## NpLi6RbO6 (#166)
r²SCAN+U results
O 2p electron count per atom (filled states): 5.1
oxygen 2p band centre (filled states only, valence band top at zero): -2.93 eV

## In2MgO4 (#91)
r2SCAN meta-GGA results
In 5s electron count per atom (filled states): 0.6
indium 5s band centre (filled states only, valence band top at zero): -4.38 eV
In 5p electron count per atom (filled states): 0.7
indium 5p band centre (filled states only, valence band top at zero): -2.64 eV
O 2p electron count per atom (filled states): 5.1
oxygen 2p band centre (filled states only, valence band top at zero): -1.72 eV

## VC2O6 (#14)
r²SCAN+U results
V 3d electron count per atom (filled states): 2.9
vanadium 3d band centre (filled states only, valence band top at zero): -3.40 eV
C 2p electron count per atom (filled states): 1.4
carbon 2p band centre (filled states only, valence band top at zero): -6.72 eV
O 2p electron count per atom (filled states): 4.7
oxygen 2p band centre (filled states only, valence band top at zero): -3.98 eV

## Au5In4Ge (P1)
r2SCAN meta-GGA results
Au 5d electron count per atom (filled states): 9.6
centroid of the occupied Au 5d PDOS (EF = 0): -4.89 eV
In 5s electron count per atom (filled states): 1.4
centroid of the occupied In 5s PDOS (EF = 0): -5.19 eV
In 5p electron count per atom (filled states): 1.9
centroid of the occupied In 5p PDOS (EF = 0): -3.86 eV

## Au2YLa2 (#127)
r2SCAN meta-GGA results
La 5d electron count per atom (filled states): 2.4
centroid of the occupied La 5d PDOS (EF = 0): -1.95 eV
La 4f electron count per atom (filled states): 0.2
centroid of the occupied La 4f PDOS (EF = 0): -1.87 eV
Y 4d electron count per atom (filled states): 1.8
centroid of the occupied Y 4d PDOS (EF = 0): -1.25 eV

## ordered RbZnSb0.5As0.5 (#187)
r²SCAN+rVV10 results
Rb 4p electron count per atom (filled states): 6.0
centroid of the occupied Rb 4p PDOS (EF = 0): -12.16 eV
Zn 3d electron count per atom (filled states): 10
centroid of the occupied Zn 3d PDOS (EF = 0): -7.47 eV
Sb 5s electron count per atom (filled states): 1.8
centroid of the occupied Sb 5s PDOS (EF = 0): -9.22 eV

## CdSeO3 (#14)
r2SCAN meta-GGA results
Cd 4d electron count per atom (filled states): 9.9
cadmium 4d band centre (filled states only, valence band top at zero): -6.07 eV
Se 4p electron count per atom (filled states): 2.1
selenium 4p band centre (filled states only, valence band top at zero): -4.52 eV
O 2p electron count per atom (filled states): 5.0
oxygen 2p band centre (filled states only, valence band top at zero): -2.47 eV

## In12Cu7Ca2 (#147)
r2SCAN meta-GGA results
Cu 3d electron count per atom (filled states): 9.7
centroid of the occupied Cu 3d PDOS (EF = 0): -3.34 eV
In 5s electron count per atom (filled states): 1.2
centroid of the occupied In 5s PDOS (EF = 0): -5.59 eV
In 5p electron count per atom (filled states): 2.3
centroid of the occupied In 5p PDOS (EF = 0): -3.35 eV

## U2SrRb2S7 (#139)
r²SCAN+rVV10 results
Rb 4p electron count per atom (filled states): 6.0
rubidium 4p band centre (filled states only, valence band top at zero): -10.19 eV
U 6d electron count per atom (filled states): 2.8
U 5f electron count per atom (filled states): 2.9
uranium 5f band centre (filled states only, valence band top at zero): -0.97 eV
S 3p electron count per atom (filled states): 4.6

## BaMgIn6 (P4/mmm)
r2SCAN meta-GGA results
Ba 5p electron count per atom (filled states): 6.0
centroid of the occupied Ba 5p PDOS (EF = 0): -14.32 eV
In 5s electron count per atom (filled states): 1.2
centroid of the occupied In 5s PDOS (EF = 0): -5.69 eV
In 5p electron count per atom (filled states): 2.3
centroid of the occupied In 5p PDOS (EF = 0): -2.84 eV

## Pu4RbO12 (#2)
r²SCAN+U results
Rb 4p electron count per atom (filled states): 5.9
rubidium 4p band centre (filled states only, valence band top at zero): -9.35 eV
Pu 6d electron count per atom (filled states): 1.4
plutonium 6d band centre (filled states only, valence band top at zero): -3.91 eV
Pu 5f electron count per atom (filled states): 4.8
plutonium 5f band centre (filled states only, valence band top at zero): -2.09 eV

## CaYNi (C2/m)
r2SCAN meta-GGA results
Y 4d electron count per atom (filled states): 2.2
centroid of the occupied Y 4d PDOS (EF = 0): -1.50 eV
Ni 3d electron count per atom (filled states): 9.0
centroid of the occupied Ni 3d PDOS (EF = 0): -1.85 eV

## SnLaCa2O (#123)
r2SCAN meta-GGA results
Sn 5p electron count per atom (filled states): 3.7
centroid of the occupied Sn 5p PDOS (EF = 0): -2.40 eV
O 2p electron count per atom (filled states): 5.1
centroid of the occupied O 2p PDOS (EF = 0): -5.83 eV

## Ga3Au4Ba2Sb (#115)
r2SCAN meta-GGA results
Ga 4p electron count per atom (filled states): 2.4
centroid of the occupied Ga 4p PDOS (EF = 0): -3.00 eV
Sb 5s electron count per atom (filled states): 1.7
centroid of the occupied Sb 5s PDOS (EF = 0): -9.55 eV
Sb 5p electron count per atom (filled states): 3.8
centroid of the occupied Sb 5p PDOS (EF = 0): -3.28 eV

## Ca2RhCu3Ge4 (P-4m2)
r2SCAN meta-GGA results
Ge 4p electron count per atom (filled states): 3.3
centroid of the occupied Ge 4p PDOS (EF = 0): -3.28 eV

## Be2HgBr6 (#15)
r²SCAN+rVV10 results
Hg 5d electron count per atom (filled states): 10
mercury 5d band centre (filled states only, valence band top at zero): -5.58 eV
Br 4p electron count per atom (filled states): 5.3
bromine 4p band centre (filled states only, valence band top at zero): -1.66 eV

## Sn2CoMg6 (#189)
r2SCAN meta-GGA results
Co 3d electron count per atom (filled states): 8.2
centroid of the occupied Co 3d PDOS (EF = 0): -1.42 eV
Sn 5s electron count per atom (filled states): 1.8
centroid of the occupied Sn 5s PDOS (EF = 0): -7.27 eV
Sn 5p electron count per atom (filled states): 3.9
centroid of the occupied Sn 5p PDOS (EF = 0): -2.58 eV

## La3Fe7Ga2 (R-3m)
r2SCAN meta-GGA results
Ga 4s electron count per atom (filled states): 1.2
centroid of the occupied Ga 4s PDOS (EF = 0): -6.71 eV
Ga 4p electron count per atom (filled states): 2.5
centroid of the occupied Ga 4p PDOS (EF = 0): -2.99 eV

## Sn3InCa3 (#12)
r2SCAN meta-GGA results
Sn 5p electron count per atom (filled states): 3.4
centroid of the occupied Sn 5p PDOS (EF = 0): -2.34 eV

## Ni2Ca5Sb (#140)
r2SCAN meta-GGA results
Ni 3d electron count per atom (filled states): 9.1
centroid of the occupied Ni 3d PDOS (EF = 0): -1.42 eV
Sb 5s electron count per atom (filled states): 1.8
centroid of the occupied Sb 5s PDOS (EF = 0): -9.49 eV
Sb 5p electron count per atom (filled states): 4.9
centroid of the occupied Sb 5p PDOS (EF = 0): -2.67 eV

## AgY2F7 (#166)
r2SCAN meta-GGA results
Ag 4d electron count per atom (filled states): 10
silver 4d band centre (filled states only, valence band top at zero): -0.61 eV
Y 4d electron count per atom (filled states): 0.9
yttrium 4d band centre (filled states only, valence band top at zero): -5.18 eV
F 2p electron count per atom (filled states): 5.6
fluorine 2p band centre (filled states only, valence band top at zero): -4.30 eV

## RuCoNb (#12)
r2SCAN meta-GGA results
Nb 4d electron count per atom (filled states): 4.2
centroid of the occupied Nb 4d PDOS (EF = 0): -2.96 eV
Co 3d electron count per atom (filled states): 7.7
centroid of the occupied Co 3d PDOS (EF = 0): -2.27 eV
Ru 4d electron count per atom (filled states): 7.3
centroid of the occupied Ru 4d PDOS (EF = 0): -2.89 eV

## AlCuPd2 (#139)
r2SCAN meta-GGA results
Pd 4d electron count per atom (filled states): 9.4
centroid of the occupied Pd 4d PDOS (EF = 0): -3.66 eV
Cu 3d electron count per atom (filled states): 9.8
centroid of the occupied Cu 3d PDOS (EF = 0): -2.68 eV
Al 3p electron count per atom (filled states): 2.2
centroid of the occupied Al 3p PDOS (EF = 0): -4.09 eV

## Pt6ZnSn (P4/mmm)
r2SCAN meta-GGA results
Pt 5d electron count per atom (filled states): 9.0
centroid of the occupied Pt 5d PDOS (EF = 0): -3.29 eV
Zn 3d electron count per atom (filled states): 10
centroid of the occupied Zn 3d PDOS (EF = 0): -6.98 eV
Sn 5s electron count per atom (filled states): 1.5
centroid of the occupied Sn 5s PDOS (EF = 0): -7.73 eV

## NiIr3 (I4/mmm)
r2SCAN meta-GGA results
Ni 3d electron count per atom (filled states): 8.7
centroid of the occupied Ni 3d PDOS (EF = 0): -2.38 eV
Ir 5d electron count per atom (filled states): 7.9
centroid of the occupied Ir 5d PDOS (EF = 0): -3.74 eV

## C4H4BrKN2O3 (#14)
r²SCAN+rVV10 results
N 2p electron count per atom (filled states): 3.9
nitrogen 2p band centre (filled states only, valence band top at zero): -6.39 eV
H 1s electron count per atom (filled states): 0.6
hydrogen 1s band centre (filled states only, valence band top at zero): -6.37 eV
Br 4p electron count per atom (filled states): 5.7
bromine 4p band centre (filled states only, valence band top at zero): -0.38 eV

## HgPdGd (#189)
r2SCAN meta-GGA results
Gd 5d electron count per atom (filled states): 2.2
centroid of the occupied Gd 5d PDOS (EF = 0): -2.43 eV
Gd 4f electron count per atom (filled states): 7.1
centroid of the occupied Gd 4f PDOS (EF = 0): -5.73 eV
Pd 4d electron count per atom (filled states): 9.4
centroid of the occupied Pd 4d PDOS (EF = 0): -3.15 eV

## AgTaAs2O8 (#164)
r2SCAN meta-GGA results
As 4p electron count per atom (filled states): 1.2
arsenic 4p band centre (filled states only, valence band top at zero): -5.20 eV
O 2p electron count per atom (filled states): 5.0
oxygen 2p band centre (filled states only, valence band top at zero): -2.95 eV

## LaSb5O12 (#166)
r2SCAN meta-GGA results
La 5d electron count per atom (filled states): 1.0
lanthanum 5d band centre (filled states only, valence band top at zero): -2.49 eV
La 4f electron count per atom (filled states): 0.2
lanthanum 4f band centre (filled states only, valence band top at zero): -1.60 eV
Sb 5s electron count per atom (filled states): 1.0
antimony 5s band centre (filled states only, valence band top at zero): -6.39 eV

## SnMn2TlO6 (#1)
r²SCAN+U results
Tl 6s electron count per atom (filled states): 0.8
thallium 6s band centre (filled states only, valence band top at zero): -6.56 eV
Tl 6p electron count per atom (filled states): 0.7
thallium 6p band centre (filled states only, valence band top at zero): -4.44 eV
Mn 3d electron count per atom (filled states): 5.0
manganese 3d band centre (filled states only, valence band top at zero): -3.15 eV

## N2H8V3O8 (#100)
r²SCAN+U+rVV10 results
O 2p electron count per atom (filled states): 4.8
oxygen 2p band centre (filled states only, valence band top at zero): -3.91 eV

## V3Mg2Cu2KO12 (#15)
r²SCAN+U results
O 2p electron count per atom (filled states): 5.0
oxygen 2p band centre (filled states only, valence band top at zero): -2.46 eV